Calculated properties

Formula; Space group; Case; Method; Result
Co6RhPt; P4/mmm; -; r2SCAN; formation energy from the elements -0.04 eV atom⁻¹
LaMnFeGaGe; Imm2; -; r2SCAN; net magnetization 0.22 μB per atom
Ba3Nb2Mo2O12; C2/c, monoclinic; -; r2SCAN; cell volume per atom 13.8 Å³ per atom
Zn2Au2O3; P2/c, monoclinic; -; r2SCAN; formation energy from the elements -0.92 eV atom⁻¹
Fe3GaN4; I-42m; -; r2SCAN; formation energy from the elements -0.22 eV atom⁻¹
Th2HfZr3Se6S6; P1; -; r²SCAN+rVV10; area-normalized exfoliation energy 17.4 meV/Å^2
PbIn2S4; Pnma, orthorhombic; -; HSE06; theoretical lowest direct bandgap 2.43 eV
Sn2GeO4; P-1; -; r²SCAN+rVV10; "crystallographic density Dx 5.86 g/cm³; E_hull (compound itself excluded from the hull) 54 meV atom⁻¹; atomisation energy per atom 4.82 eV atom⁻¹"
V4SiS8; F-43m, cubic; (100) facet; r2SCAN; surface energy 0.33 J m-2
IrSbTe4; P1, triclinic; -; r²SCAN+rVV10; "crystallographic density Dx 7.60 g/cm³; E_hull (compound itself excluded from the hull) 148 meV atom⁻¹; atomisation energy per atom 3.50 eV atom⁻¹"
InSbSiSe5; P-1; -; r²SCAN+rVV10; formation energy from the elements -0.46 eV atom⁻¹
alpha-quartz GeO2; -; -; derived from AFQMC on cohesion (with the RPA's size correction); correlation energy contribution to cohesion 2.03 eV atom⁻¹
WSi; P4/nmm; no spin; r2SCAN; formation energy from the elements -0.23 eV atom⁻¹
Fe3In; Pm-3m; -; r2SCAN; formation energy from the elements 0.14 eV atom⁻¹
Zr4TaB2; Pmmn; -; r2SCAN; formation energy from the elements -0.42 eV atom⁻¹
Mg4InPSe4; P3m1, trigonal; -; r²SCAN+rVV10; "crystallographic density Dx 4.34 g/cm³; E_hull (compound itself excluded from the hull) 32 meV atom⁻¹; atomisation energy per atom 3.64 eV atom⁻¹; total DOS at the Fermi energy 0.02 per eV per atom"